Formula, Case, Method, Remark, Result
gaseous MoOClI, name: chloroiodooxomolybdenum, ωB97X-D3(BJ), -, Hirshfeld atomic spin population of chlorine 0.10; Hirshfeld atomic spin population of iodine 0.12
gaseous SiFClI2⁻, "doublet, anion of: chlorofluorodiiodosilane", ωB97X-D3(BJ), -, Hirshfeld atomic spin population of chlorine 0.05; Hirshfeld atomic spin population of each I 0.27
gaseous MoCpCl(CO)⁺, "doublet, cation of: carbonylchloro(cyclopentadienyl)molybdenum", ωB97X-D3(BJ), a ground state's spin is unsure, Hirshfeld atomic spin population of chlorine 0.02; spin population (Hirshfeld) of coordinated CO 0.00
gaseous MoO2Cl(OEt)⁺, "doublet, cation of: chloro(ethoxo)dioxomolybdenum", ωB97X-D3(BJ), the ion is at best metastable, Hirshfeld atomic spin population of chlorine 0.00; sum of Hirshfeld atomic spin populations over the ethoxide ligand 0.96
gaseous RuCpCl(CO)2⁻, "doublet, anion of: dicarbonylchloro(cyclopentadienyl)ruthenium", ωB97X-D3(BJ), -, Hirshfeld atomic spin population of chlorine 0.16; spin population per CO ligand (Hirshfeld) 0.01
gaseous MoO2Cl(NMe2)⁻, "doublet, anion of: chloro(dimethylamido)dioxomolybdenum", ωB97X-D3(BJ), -, Hirshfeld atomic spin population of chlorine 0.07; Hirshfeld spin density on the NMe2 ligand 0.06
gaseous MoO2Cl(OtBu)⁻, "doublet, anion of: (tert-butoxo)chlorodioxomolybdenum", ωB97X-D3(BJ), -, Hirshfeld atomic spin population of chlorine 0.07; Hirshfeld spin population on the tert-butoxide ligand 0.09
gaseous SiH2ClBr⁻, "doublet, anion of: bromochlorosilane", ωB97X-D3(BJ), -, Hirshfeld atomic spin population of chlorine 0.15; Hirshfeld atomic spin population of bromine 0.18
gaseous CF2ClI⁻, "doublet, anion of: chlorodifluoroiodomethane", ωB97X-D3(BJ), -, Hirshfeld atomic spin population of chlorine 0.10; Hirshfeld atomic spin population of iodine 0.38
gaseous SiHClI, name: chloroiodosilyl radical, ωB97X-D3(BJ), -, Hirshfeld atomic spin population of chlorine 0.10; Hirshfeld atomic spin population of iodine 0.15
gaseous MoO2Cl(NEtMe)⁻, "doublet, anion of: chloro(ethylmethylamido)dioxomolybdenum", ωB97X-D3(BJ), -, Hirshfeld atomic spin population of chlorine 0.07; Hirshfeld spin population on the NEtMe ligand 0.07
gaseous MoO2Cl(NH2)⁻, "doublet, anion of: amidochlorodioxomolybdenum", ωB97X-D3(BJ), a structure keeps a stray imaginary mode, Hirshfeld atomic spin population of chlorine 0.07; Hirshfeld spin population of the amido group 0.06
gaseous SiF2ClI⁻, "doublet, anion of: chlorodifluoroiodosilane", ωB97X-D3(BJ), -, Hirshfeld atomic spin population of chlorine 0.16; Hirshfeld atomic spin population of iodine 0.31
gaseous CHClBr2⁺, "doublet, rearranged, cation of: dibromochloromethane", ωB97X-D3(BJ), -, Hirshfeld atomic spin population of chlorine 0.00; Hirshfeld atomic spin population of each Br 0.49
gaseous NH2Cl⁻, "doublet, in loosely held pieces, anion of: chloroamine", ωB97X-D3(BJ), -, Hirshfeld atomic spin population of chlorine 0.00
gaseous MoO2Cl(OEt)⁻, "doublet, anion of: chloro(ethoxo)dioxomolybdenum", ωB97X-D3(BJ), -, Hirshfeld atomic spin population of chlorine 0.07; sum of Hirshfeld atomic spin populations over the ethoxide ligand 0.08
gaseous CFClBr2⁺, "doublet, rearranged, cation of: dibromochlorofluoromethane", ωB97X-D3(BJ), -, Hirshfeld atomic spin population of chlorine 0.00; Hirshfeld atomic spin population of each Br 0.49
gaseous MoO2Cl(OMe)⁻, "doublet, anion of: chloro(methoxo)dioxomolybdenum", ωB97X-D3(BJ), -, Hirshfeld atomic spin population of chlorine 0.07; sum of Hirshfeld atomic spin populations over the methoxo ligand 0.07
gaseous MoOCl(NMe2)⁺, "doublet, cation of: chloro(dimethylamido)oxomolybdenum", ωB97X-D3(BJ), -, Hirshfeld atomic spin population of chlorine 0.03; Hirshfeld spin density on the NMe2 ligand -0.06
gaseous CF2ClBr⁻, "doublet, anion of: bromochlorodifluoromethane", ωB97X-D3(BJ), -, Hirshfeld atomic spin population of chlorine 0.11; Hirshfeld atomic spin population of bromine 0.31
gaseous Ru(allyl)Cl(CO)⁻, "doublet, anion of: (allyl)(carbonyl)chlororuthenium", ωB97X-D3(BJ), -, Hirshfeld atomic spin population of chlorine 0.01; spin population (Hirshfeld) of coordinated CO -0.02
gaseous MoCpCl(CO)⁻, "doublet, anion of: carbonylchloro(cyclopentadienyl)molybdenum", ωB97X-D3(BJ), -, Hirshfeld atomic spin population of chlorine 0.01; spin population (Hirshfeld) of coordinated CO -0.01
gaseous MoO2MeCl⁺, "doublet, rearranged, cation of: chloro(methyl)dioxomolybdenum", ωB97X-D3(BJ), -, Hirshfeld atomic spin population of chlorine 0.03